* hydrogen-terminated Ge(001)-2×1 surface, reaction H* + H* → H2(g) (recombinative desorption; both atoms leave one Ge atom) with both atoms from the first of two neighbouring top atoms that aren't dimerised (GeH-H and GeH-H), surface supercell of 2.56 nm²: RPBE//r²SCAN+rVV10 (remark: r2SCAN+rVV10 missed its lab check on barriers) activation barrier 1.56 eV, reverse barrier (from the adsorbed products) 0.76 eV
* bare Ta(110) surface, ordered monolayer of the phosphonic acid C12H27O3P (R-PO(OH)2 → RPO3H* + ½ H2, R = dodecyl), 5.21 molecules per square nanometre, with 2 in the computational cell: optB88-vdW on rev-vdW-DF2 geometries (remark: not checked against measurements) reaction energy per molecule (from the uncoated surface and the gas, negative if favourable) -4.36 eV